DFT results

[DFT (r2SCAN)] pyrite-type ZnO₂, uniaxial strain ∥ [110]: +1%: ρ = 5.537 g/cm3, avg. NN distance rNN = 1.694 angstrom, d_min(Zn–first shell) = 2.093 angstrom, maximum distance from Zn to its first-shell neighbors = 2.111 angstrom, mean ε_trans = -0.311 %; vs measured: unstrained ZnO2 (Pa-3): density 5.5 g/cm³
[LAK] orthorhombic CdSiAs₂ (Amm2) (remark: doubtful: it includes the strain energy of another functional's geometry): formation energy per atom = -0.03 eV per atom; vs measured: CdSiAs2 (I-42d): formation enthalpy -74.5 kJ/mol
[DFT (LDA)] Ta2Ni7 (C2/m) (remark: doubtful: it includes the strain energy of another functional's geometry): formation energy per atom = -0.33 eV per atom
[DFT (LDA)] tetragonal Fe₂Ni₉As (P4/mmm): mean density of states in a window of roughly ±0.4 eV centred on EF = 0.914 states/eV per atom, spin polarization around the Fermi energy = -43.97 %, largest local magnetic moment (spin contribution) = 2.837 μB
[DFT (r2SCAN)] MoAgPt (Cmmm): V/N = 15.8 A^3/atom
[DFT (PBEsol)] monoclinic BeCuGaSe₃ (Cc), -0.5% isotropic strain within the (001) plane (remark: doubtful): hole conductivity effective mass (directional harmonic mean) = 0.319 m0
[PBEsol+SOC] rhombohedral UCo₃ (R3̄m), +4.5% isotropic strain within the (0001) plane: mean density of states in a window of roughly ±0.4 eV centred on EF = 1.941 states/eV per atom
[HSE12s] tetragonal TaPd₆Sb (P4/mmm): bulk modulus K = 181 GPa
[sX-LDA] rhombohedral Sr₂CuO₂I (R3̄m): calculated minimum direct band gap = 3.684 eV
[optB88-vdW] tetragonal CaPbTi₂O₆ (P4mm): formation energy per atom = -3.08 eV per atom
[r2SCAN+rVV10] monoclinic Fe₇Pb₇F₃₄ (C2/m) (remark: not the ground state): largest local magnetic moment (spin contribution) = 4.116 μB
[DFT (r2SCAN)] hexagonal FeGa₆Ge₂ (P6̄2m), constrained to the FeAl₆Ge₂ lattice: bulk modulus K = 103 GPa
[DFT (r2SCAN)] monoclinic Co₃Ag₄Cu (P2/m): mean density of states in a window of roughly ±0.2 eV centred on EF = 0.525 states/eV per atom, spin polarization around the Fermi energy = -47.29 %, largest local magnetic moment (spin contribution) = 2.022 μB
[DFT (PBEsol)] Ca2SnSiP4 (I-4): hole conductivity effective mass (directional harmonic mean) = 0.429 m0
[PET-OMAD-S (machine-learned potential)] tetragonal OsIn₃ (P4₂/mnm) (remark: without LO-TO splitting): highest phonon wavenumber at q = 0 (without LO–TO splitting) = 232 cm-1
[DFT (PBEsol)] InAl4P4As (I-4): bulk modulus K = 80 GPa